Q: What does r2SCAN+rVV10 give for one adsorbed F atom on an Ag(111) substrate (remark: not checked against measurements)?
A: The adsorption energy from the free atom (negative if bound) is -3.719 eV.

Task: estimate the GGA-PBEsol result for one adsorbed Cu atom on an Ru(10$\bar{1}$0) substrate (remark: the same calculation in r2SCAN+rVV10 missed its lab check on metal adatoms).
Answer: adsorption energy from the free atom (negative if bound) -3.969 eV

Q: What does r2SCAN+rVV10 give for one adsorbed Co atom on an Cu(100) substrate (remark: this method missed its lab check on metal adatoms)?
A: The adsorption energy from the free atom (negative if bound) is -3.412 eV.

Task: estimate the rev-vdW-DF2 result for a single Mg adatom on Si(111), with one CH3 on each top Si atom (remark: the same calculation in r2SCAN+rVV10 missed its lab check on metal adatoms).
Answer: adsorption energy from the free atom (negative if bound) -0.121 eV

Q: What does r2SCAN+rVV10 give for a single Mo adatom on one layer of pseudomorphic Mo on Ta(110) (remark: this method missed its lab check on metal adatoms; the added element's arrangement is assumed)?
A: The adsorption energy from the free atom (negative if bound) is -4.714 eV.

Q: What does r2SCAN+rVV10 give for a single Cl adatom on Co(0001) (remark: not checked against measurements)?
A: The adsorption energy from the free atom (negative if bound) is -3.992 eV.

Task: estimate the GGA-PBEsol result for a single Mo adatom on one layer of pseudomorphic Ta on W(110) (remark: the same calculation in r2SCAN+rVV10 missed its lab check on metal adatoms; the added element's arrangement is assumed).
Answer: adsorption energy from the free atom (negative if bound) -5.280 eV

Q: What does GGA-PBEsol give for a single Mn atom adsorbed on the pristine β-Si$_{3}$N$_{4}$(0001) surface (remark: the same calculation in r2SCAN+rVV10 missed its lab check on metal adatoms; the surface is metastable, as it has a lower form)?
A: The adsorption energy from the free atom (negative if bound) is -4.788 eV.

Task: estimate the r2SCAN+rVV10 result for a single Rh adatom on Rh(111) at an I coverage of 0.25 ML (remark: this method missed its lab check on metal adatoms; the slab's magnetism may be an artefact; the added element's arrangement is assumed).
Answer: adsorption energy from the free atom (negative if bound) -4.517 eV

Q: What does RPBE give for a single Cu adatom on a 1-ML pseudomorphic Nb overlayer on Mo(110) (remark: the same calculation in r2SCAN+rVV10 missed its lab check on metal adatoms; the added element's arrangement is assumed)?
A: The adsorption energy from the free atom (negative if bound) is -3.047 eV.

Q: What does rev-vdW-DF2 give for a single Ge adatom on bare Ge(100), with buckled dimers (p(2×2)) (remark: not checked against measurements)?
A: The adsorption energy from the free atom (negative if bound) is -3.340 eV.

Q: What does RPBE give for a single Fe adatom on Ni(111) (remark: the same calculation in r2SCAN+rVV10 missed its lab check on metal adatoms)?
A: The adsorption energy from the free atom (negative if bound) is -3.460 eV.

Task: estimate the r2SCAN+rVV10 result for one adsorbed F atom on an Pd(111) substrate (remark: not checked against measurements; the slab's magnetism may be an artefact).
Answer: adsorption energy from the free atom (negative if bound) -3.388 eV

Q: What does r2SCAN+rVV10 give for a single silver adatom on a bare GaN(10$\bar{1}$0) surface (remark: this method missed its lab check on metal adatoms)?
A: The adsorption energy from the free atom (negative if bound) is -1.700 eV.

Q: What does GGA-PBEsol give for an adsorbed Al monomer on graphene (remark: the same calculation in r2SCAN+rVV10 missed its lab check on metal adatoms)?
A: The adsorption energy from the free atom (negative if bound) is -1.264 eV.

Task: estimate the rev-vdW-DF2 result for a single Hf adatom on bare TiN(100) (remark: the same calculation in r2SCAN+rVV10 missed its lab check on metal adatoms; the program warned about an electronic state).
Answer: adsorption energy from the free atom (negative if bound) -3.829 eV

Q: What does RPBE give for an Ir self-adatom on Ir(111) with 25 at.% Al in the outermost layer (remark: the same calculation in r2SCAN+rVV10 missed its lab check on metal adatoms; the added element's arrangement is assumed)?
A: The adsorption energy from the free atom (negative if bound) is -5.075 eV.

Q: What does rev-vdW-DF2 give for a single Rh adatom on bare InAs(110) (remark: the same calculation in r2SCAN+rVV10 missed its lab check on metal adatoms; the adatom is metastable, as it's lower once it enters or rearranges the surface; it lies within the top layers, so is no ordinary adatom)?
A: The adsorption energy from the free atom (negative if bound) is -4.545 eV.

Task: estimate the rev-vdW-DF2 result for a single copper adatom on a bare NiAl(110) surface (remark: the same calculation in r2SCAN+rVV10 missed its lab check on metal adatoms).
Answer: adsorption energy from the free atom (negative if bound) -3.049 eV

Task: estimate the GGA-PBEsol result for an isolated Ag adatom on single-layer WSe$_{2}$ (remark: the same calculation in r2SCAN+rVV10 missed its lab check on metal adatoms).
Answer: adsorption energy from the free atom (negative if bound) -0.694 eV

Q: What does r2SCAN+rVV10 give for a single Mo adatom on Ti(0001) (remark: this method missed its lab check on metal adatoms; functionals disagree on its spin)?
A: The adsorption energy from the free atom (negative if bound) is -4.050 eV.

Task: estimate the GGA-PBEsol result for a single rhodium adatom on a bare MgO(100) surface (remark: the same calculation in r2SCAN+rVV10 missed its lab check on metal adatoms).
Answer: adsorption energy from the free atom (negative if bound) -1.972 eV

Q: What does rev-vdW-DF2 give for a single tungsten adatom on a bare InP(110) surface (remark: the same calculation in r2SCAN+rVV10 missed its lab check on metal adatoms; the adatom is metastable, as it's lower once it enters or rearranges the surface; it lies within the top layers, so is no ordinary adatom)?
A: The adsorption energy from the free atom (negative if bound) is -5.164 eV.